First-principles data

With optB88-vdW//rev-vdW-DF2, we obtain for HCOOH* → HCO* + OH* on (CH₃)₃CN-precovered Mo(110) (2.9 (CH₃)₃CN/nm²) (1.75 nm² surface supercell) (remark: not checked against measurements) a reaction energy with each species adsorbed separately of -1.51 eV.
With rev-vdW-DF2, we obtain for NiCl₂(ad) → NiCl(ad) + Cl(ad) on Ni/Si-terminated NiSi(111) precovered with 7.8 × 10¹⁴ Ni atoms/cm² (1.16 nm² surface supercell) (remark: this method puts whole depositions too far uphill; it may split as it lands) a reaction energy with each species adsorbed separately of -0.23 eV.
Calculations on decomposition of adsorbed CH₂C(CH₂)N to adsorbed CH₂CN and adsorbed CH₂ on Hf/N-terminated HfN(100) with r2SCAN+rVV10//rev-vdW-DF2 (remark: not checked against measurements) yield a reaction energy with each species adsorbed separately of 0.61 eV.
Calculations on the reaction Ga-O + HCl → Ga-Cl + H-O of one molecule with one Ga-O bond in amorphous-phase InGaZnO₄ (averaged over 3 representative bonds) with r2SCAN on r2SCAN+rVV10 geometries (remark: the same calculation in r2SCAN+rVV10 missed its lab check on reaction energies; a learned potential made the glass; the search is unsure in glasses with a metal; many such bonds gave no path; at some sites the attacked bond doesn't fully break; at some sites it includes a lasting rearrangement of the glass) yield a reaction energy relative to the gas-phase molecule and the pristine glass (negative = exothermic) of 1.55 eV.
With r2SCAN+rVV10, we obtain for the reaction Ti-O + HBr → Ti-Br + H-O of one molecule with one Ti-O bond in amorphous-phase TiO₂ (lowest value found among bonds of this type) (remark: this method missed its lab check on reaction energies; a learned potential made the glass; the search is unsure in glasses with a metal; the attacked bond doesn't fully break) a reaction energy relative to the gas-phase molecule and the pristine glass (negative = exothermic) of -0.52 eV.
With RPBE//rev-vdW-DF2, we obtain for the surface step Al(acac)(CH₃)₂* → Al(CH₃)₂* + acac* on Ni₂Al₃(10-11), Al-terminated slab (acac: acetylacetonate) (remark: this method puts whole depositions too far uphill) a reaction energy with each species adsorbed separately of 0.41 eV.
With optB88-vdW//rev-vdW-DF2, we obtain for the surface step Ir(CH₂CHCHCH₂)* + O* → Ir* + CH₂CHCH(CH₂)O* on the Ir(100) surface (remark: this method puts whole depositions too far uphill) a reaction energy with each species adsorbed separately of 0.53 eV.
Calculations on the decomposition of surface-bound N₂O to surface-bound N₂ and oxygen adatom on Pt(111) with r2SCAN+rVV10//rev-vdW-DF2 (remark: not checked against measurements) yield a reaction energy with each species adsorbed separately of -2.05 eV.
With r2SCAN+rVV10//rev-vdW-DF2, we obtain for the elementary step TaCl* → Ta* + Cl* on the Si-terminated TaSi₂(10-12) surface bearing 15.7 pre-adsorbed Si per nm² (1.53 nm² surface supercell) (remark: this method puts whole depositions too far uphill; an adsorbed state may be short-lived; the surface itself rearranges; the layer rearranges into a lower form than its reference; the layer has a lower arrangement that the search missed; the layer is metastable) a reaction energy with each species adsorbed separately of 0.86 eV.
Calculations on the reaction TaH2Cp2* → TaHCp2* + H* on N-terminated ε-TaN(10-11) with rev-vdW-DF2 (remark: this method puts whole depositions too far uphill; an adsorbate's ring lies on the surface, and has nearly left its metal) yield a reaction energy with each species adsorbed separately of -0.66 eV.
With optB88-vdW//rev-vdW-DF2, we obtain for the reaction Ni(iPr-dad)2* → Ni(iPr-dad)* + iPr-dad* on Al-terminated NiAl(100) (iPr-dad: 1,4-diisopropyl-1,4-diazabutadiene) (remark: this method puts whole depositions too far uphill) a reaction energy with each species adsorbed separately of -4.62 eV.
Calculations on the ligand transfer O* + SF4 → O-SF3* + F*, which hands F to a top Co atom (originally bonded to 5 O) on bare CoO(100) (1.42 nm² cell) with RPBE//r2SCAN+rVV10 (remark: not checked against measurements; includes a rearrangement of the surface; other bonds change too) yield an E_rxn at the lowest-energy site found, separated reactants → product of -0.66 eV.
Calculations on the etch step (*Ge)SiI3 + I(g) → *Ge• + SiI4(g) (I• breaking the last Si-Ge back bond, from the Si side) on Ge(111):H with one H per top Ge (surface unit cell of 1.25 nm²) with HSE06-D3(BJ)//r2SCAN+rVV10 (remark: not checked against measurements; its electronic state is in doubt; without the halogen atom's spin-orbit coupling) yield a reaction energy ΔE = E(separated products) − E(separated reactants) of 0.32 eV and a reaction energy from the separated reactants to the adsorbed products, before desorption of -0.42 eV.
Calculations on the reaction Si-O + HCl → Si-Cl + H-O of one molecule with one Si-O bond in amorphous Si4O5N2 (lowest found in a search over such bonds) with r2SCAN+rVV10 (remark: this method missed its lab check on reaction energies; a learned potential made the glass) yield a reaction energy relative to the gas-phase molecule and the pristine glass (negative = exothermic) of -0.56 eV.
With r2SCAN+rVV10//rev-vdW-DF2, we obtain for the reaction CH₂NH* → CH₂N* + H* on Al-terminated D023-ZrAl₃(110) (remark: not checked against measurements) a reaction energy with each species adsorbed separately of -0.47 eV.
Calculations on the ligand transfer Cl* + Ga(CH3)3 → CH3* + GaCl(CH3)2, which hands CH3 to a top Cu atom (originally bonded to 3 Cl) on CuCl(110) slab (surface unit cell of 1.60 nm²) with ωB97M-V//r2SCAN+rVV10 (remark: not checked against measurements; other bonds change too; the whole slab distorted, so it may not be the real surface) yield a reaction energy from the separated reactants to the adsorbed products, before desorption of -0.04 eV.
With RPBE//rev-vdW-DF2, we obtain for bond scission in Mo(PF₃)₄* to give Mo(PF₃)₃* and PF₃* on a β-Mo₂N(001) slab terminated by Mo and N atoms (remark: this method puts whole depositions too far uphill) a reaction energy with each species adsorbed separately of -0.22 eV.
Calculations on the etch step (*N)(*O)2Si(NH2) + HCl(g) → (*N)(*O)SiCl(NH2) + *OH (HCl breaking the Si-O back bond) on a-Si₂N₂O slab carrying 1.7 NH₂, 3.4 OH and 3.4 NH per nm² of surface (at the Si atom initially bonded to two O (1.63, 1.64 Å) and two N (1.71, 1.72 Å), 1.63 Å bond cleaved, 1.18 nm² surface cell) with rev-vdW-DF2//r2SCAN+rVV10 (remark: not checked against measurements; its edge-sharing tetrahedra may be unusually reactive; one patch of a glass that a learned potential made; one site of one small amorphous model; the surface is metastable, as it has a lower form) yield an energy of the product state with respect to the non-interacting reactants of 0.15 eV.
Calculations on the reaction Ga(C2H5)3(g) → Ga(C2H5)2* + C2H5* (dissociative adsorption) at the two atoms of one dimer (bare As and bare As) on clean AlAs(001)-c(4×4)β (the dimer is the middle one of its block, 1.28 nm² cell) with r2SCAN+rVV10 (remark: not checked against measurements; other bonds change too) yield an overall reaction energy, from the separated reactants to the product of -0.18 eV.
With r2SCAN+rVV10, we obtain for the reaction Zn-O + H2 → Zn-H + H-O of one molecule with one Zn-O bond in amorphous-phase Zn₂SiO₄ (one representative bond of length 1.94 Å between the attacked Zn (bound to 4 O) and the departing O (bound to 1 Si and 2 Zn, at 101° and 134° to the bond)) (remark: this method missed its lab check on reaction energies; a learned potential made the glass; other bonds change too; the search is unsure in glasses with a metal; reducing the cations instead may be far more favourable) a reaction energy relative to the gas-phase molecule and the pristine glass (negative = exothermic) of 1.39 eV.
With optB88-vdW//rev-vdW-DF2, we obtain for the bond-breaking step that turns adsorbed SiClOCH(CH₃)₂ into adsorbed SiOCH(CH₃)₂ plus chlorine adatom on Si/Ti-terminated Ti₅Si₃(0001) (remark: not checked against measurements; the program warned about an electronic state) a reaction energy with each species adsorbed separately of -0.75 eV.
Calculations on the reaction Co(acac)3* + H* → Co(acac)2* + Hacac* on Co/Si-terminated CoSi2(110) (Hacac: acetylacetone (enol), acac: acetylacetonate) with r2SCAN+rVV10//rev-vdW-DF2 (remark: this method puts whole depositions too far uphill) yield a reaction energy with each species adsorbed separately of -1.49 eV.
With r2SCAN+rVV10//rev-vdW-DF2, we obtain for the surface step Rh(CH₂CHCH₂)* + H* → Rh* + CH₃CHCH₂* on the Rh(100) surface (remark: this method puts whole depositions too far uphill) a reaction energy with each species adsorbed separately of 0.42 eV.
Calculations on the reaction Ta-N + HCl → Ta-Cl + H-N of one molecule with one Ta-N bond in amorphous Ta3N5 (at one 1.89 Å bond picked for a low transition state, with the attacked Ta bonded to 5 N, and the leaving N to 3 Ta at angles of 93° and 172° to the bond) with r2SCAN+rVV10 (remark: this method missed its lab check on reaction energies; a learned potential made the glass; other bonds change too; the search is unsure in glasses with a metal; the molecule splits at another bond first; the attacked bond doesn't fully break) yield a reaction energy relative to the gas-phase molecule and the pristine glass (negative = exothermic) of 0.11 eV.